formula  case  functional  remark  result
elementary step SiBr₂Cl* → SiBr₂* + Cl* on the Si-terminated (210) surface of TiSi (cell with b < c < a)  -  r2SCAN+rVV10//rev-vdW-DF2  not checked against measurements  reaction energy at infinite separation of the adsorbed species -0.09 eV
BH₃* + F* → BH₂* + HF* on Mo(110) (7.1 F/nm² precoverage)  cell cross-section 1.12 nm^2  r2SCAN+rVV10//rev-vdW-DF2  not checked against measurements; the layer rearranges into a higher form than its reference, and a lower one may exist; an adsorbed state may be short-lived  reaction energy at infinite separation of the adsorbed species 0.94 eV
the reaction CHCHCHCHCHO* → CHCHCCHCHO* + H* on Cu(111)  -  r2SCAN+rVV10//rev-vdW-DF2  not checked against measurements  reaction energy at infinite separation of the adsorbed species 0.33 eV
Ru(0001)-(2×2)-O (0.25 ML, hcp sites)  reaction aniline → C6H7N* (in which its C bonds to the surface's O), simulation cell cross-section 1.01 nm²  optB88-vdW//r2SCAN+rVV10  not checked against measurements  reaction energy from the separated reactants to the adsorbed products, with the surface annealed -1.31 eV
elementary step SiBr₂Cl* → SiBrCl* + Br* on Si-terminated MoSi₂(101̄1) (hexagonal phase)  -  r2SCAN+rVV10//rev-vdW-DF2  not checked against measurements; the surface itself rearranges  reaction energy at infinite separation of the adsorbed species -0.99 eV
reaction cyclo[C(CH2CH3)CH2CH2CHCH]* → EtCpH* + H* on Rh(111)  EtCpH: 1-ethylcyclopentadiene  r2SCAN+rVV10//rev-vdW-DF2  not checked against measurements; the slab's lower magnetic state isn't used  reaction energy at infinite separation of the adsorbed species -0.45 eV
SiOCH model surface of methylated a-SiO₂ (2.8 Si-CH₃/nm², 1.4 OH/nm²)  reaction Mo(MeCp)(CO)2(NO) → Mo(MeCp)(CO)(NO)* + CO (Mo(MeCp)(CO)2(NO) = dicarbonyl(methylcyclopentadienyl)(nitrosyl)molybdenum), simulation cell cross-section 1.45 nm²  rev-vdW-DF2//r2SCAN+rVV10  not checked against measurements; one patch of a glass that a learned potential made; the slab may have a lower form  E(separated products) − E(separated reactants) 1.27 eV
phosphosilicate glass (PSG) with P:Si = 1:8 (Si₃₂P₄O₇₄ model)  reaction Si-O + H2 → Si-H + H-O of one molecule with one Si-O bond, one site picked for a low-lying product, d(Si–O) = 1.63 Å, ∠Si–O–Si = 156°, attacked Si bound to 4 O, leaving O to 2 Si  r2SCAN on r2SCAN+rVV10 geometries  the same calculation in r2SCAN+rVV10 missed its lab check on reaction energies; the glass is a bond-switching model  ΔEr with respect to the isolated gas molecule and the empty glass host (exothermic if < 0) 0.62 eV
Si(111), with one H on each top Si atom  etch step (*Si)GeCl3 + H(g) → *Si• + GeHCl3(g) (H• breaking the last Ge-Si back bond, from the Ge side), 1.15 nm² cell  rev-vdW-DF2//r2SCAN+rVV10  not checked against measurements; its electronic state is in doubt  reaction energy to the adsorbed products, referenced to the separated reactants, excluding desorption -0.90 eV; E_des of the gaseous product 0.34 eV
cleavage of adsorbed C₂H₂ into adsorbed CHC and one H adatom on the Si-terminated (021) face of TiSi₂ in the C49 structure (lattice constants ordered a < c < b)  -  rev-vdW-DF2  not checked against measurements  reaction energy at infinite separation of the adsorbed species 0.10 eV
the reaction Al(C2H5)2* + TiCpCl3* → Al(C2H5)2Cl* + TiCpCl2* on Al-terminated Al3Ti(110)  -  rev-vdW-DF2  this method puts whole depositions too far uphill  reaction energy at infinite separation of the adsorbed species -0.88 eV
amorphous Al2O3 with 7.2 OH per nm²  reaction O-H* + MoOF4 → O-MoOF3* + HF at a full inhibitor layer of aniline (bound by aniline + OH* → C6H6N* + H2O; 4.5 per nm²), less one molecule per cell,, 1.11 nm² cell  r2SCAN+rVV10  not checked against measurements; one patch of a glass that a learned potential made; other bonds change too; the slab has a lower form  E(separated products) − E(separated reactants) -0.40 eV
otherwise clean silicon (001) surface with 2×1 periodicity and a single carbon atom immediately below the reaction site  reaction Cl* + H* → HCl(g) (recombinative desorption) at neighbouring atoms of two dimers in one row (Si-Cl and Si-H), periodic surface cell, 2.36 nm²  RPBE//r2SCAN+rVV10  not checked against measurements; a bare dimer is flat rather than buckled in some state; a state with two lone dangling bonds may have a lower, spin-polarized form  ΔE_rxn (separated products) 2.50 eV; reaction energy to the adsorbed products, before desorption 2.55 eV; product desorption energy -0.04 eV
surface reaction CH₃NH₂_ads → CH₂NH₂_ads + H_ads on single-crystal Ir(111)  -  RPBE//rev-vdW-DF2  not checked against measurements  reaction energy at infinite separation of the adsorbed species 0.03 eV
the reaction COOH* → CO2* + H* on Co(0001)  -  rev-vdW-DF2  not checked against measurements  reaction energy at infinite separation of the adsorbed species -0.15 eV
HfO₂ (amorphous)  reaction Hf-O + HBr → Hf-Br + H-O of one molecule with one Hf-O bond, at one representative 2.12 Å Hf–O bond, attacked Hf coordinated by 6 O, leaving O by 4 Hf at 89°, 102° and 137° to that bond  rev-vdW-DF2 on r2SCAN+rVV10 geometries  the same calculation in r2SCAN+rVV10 missed its lab check on reaction energies; a learned potential made the glass; other bonds change too; the search is unsure in glasses with a metal; the molecule falls apart with no barrier  ΔEr with respect to the isolated gas molecule and the empty glass host (exothermic if < 0) 2.73 eV
H-covered Si₀.₅Ge₀.₅(100)-(2×1) in which both atoms of every dimer carry one H each  reaction GeH4 → GeH3* + H* (opening one of the surface's Si-Ge bonds), simulation cell cross-section 1.22 nm²  optB88-vdW//r2SCAN+rVV10  not checked against measurements; one random arrangement of the alloy  energy change of reaction from isolated reactants to adsorbed products -0.46 eV
reaction Ni(Cp)* → Ni(cyclo[CCHCHCHCH])* + H* on Al/Ni-terminated NiAl(110) precovered with 1.8 Ni(Cp) per nm²  cell cross-section 1.64 nm^2  RPBE//rev-vdW-DF2  this method puts whole depositions too far uphill  reaction energy at infinite separation of the adsorbed species 1.18 eV
Ni(CO)₄_ads → Ni(CO)₃_ads + CO_ads on the Ni/Si-terminated (111) face of NiSi (areal density of preadsorbed Si = 5.2 nm⁻²)  cell cross-section 1.16 nm^2  rev-vdW-DF2  this method puts whole depositions too far uphill; the surface itself rearranges; an adsorbed state may be short-lived  reaction energy at infinite separation of the adsorbed species -0.91 eV
the reaction PO* → O* + P* on Si-terminated CoSi2(111)  -  r2SCAN+rVV10//rev-vdW-DF2  not checked against measurements  reaction energy at infinite separation of the adsorbed species 0.53 eV